SrCa3Mg2Ir2O12 in Pn-3 was studied in r2SCAN, where its volume equals 11.7 Å³/atom.
MgB2C2 in Pnnm was studied in r2SCANh, where its calculated band gap equals 2.17 eV.
MnFe4N5 in Imm2 was studied in r2SCAN, where its bulk modulus equals 161 GPa.
NiAs-type iron monoantimonide was studied in r2SCAN, where its density equals 7.99 g/cm³, its energy above competing phases equals 90 meV/atom, its cohesive energy equals 3.52 eV/atom and its states at Fermi level equals 0.51 per eV per atom. In the lab, FeSb (P63/mmc) shows a density of 8.05 g/cm³ (hexagonal, X-ray diffraction).
Within r2SCAN+U, Cu5FeAlRh5O13 in P3m1 is found to have a largest atomic moment of 4.01 μB and a lead of parallel spins over the best other order of -9 meV per magnetic atom.
Within r2SCAN+U, Y3MnO6 in P1 is found to have a density of 5.18 g/cm³ and an energy above competing phases of 122 meV/atom.
Cu3PSe2S2 in Pmn21 was studied in r2SCAN+rVV10, where its shear modulus equals 34 GPa and its Young's modulus equals 90 GPa.
LaCo2AlO5 in P3 was studied in r2SCAN+U, where its density equals 5.89 g/cm³ and its energy above competing phases equals 91 meV/atom.
NbP2Se7 in Pbam was studied in r2SCAN+rVV10, where its volume equals 26.3 Å³/atom.
Within r2SCAN, Cu4O in Pmmm (remark: the magnetic order is undecided) is found to have a net magnetic moment of 0.02 μB/atom.
Within r2SCAN, CaBi2TeSe3 in R-3m is found to have a volume of 30.6 Å³/atom.
Within G₀W₀@HSE06, HgNiO2 in R-3m (start: HSE06) is found to have a band gap by G0W0 from HSE06 of 2.20 eV, a least direct gap within one spin by G0W0 from HSE06 of 2.48 eV, a splitting of the conduction edge between the spins by G0W0 from HSE06 of 0.00 eV and a splitting of the valence edge between the spins by G0W0 from HSE06 of 0.00 eV.
Sr2MnOS3 in P21 was studied in r2SCAN, where its volume equals 22.1 Å³/atom.
CuZnCoFeS4 in P2 was studied in r2SCAN+rVV10, where its net magnetic moment equals 0.00 μB/atom.
Within r2SCAN, GeMoO5 in Ima2 is found to have a calculated band gap of 3.00 eV.
Within r2SCAN+U, γ-Fe2SiO4 in Fd-3m is found to have a net magnetic moment of 0.00 μB/atom.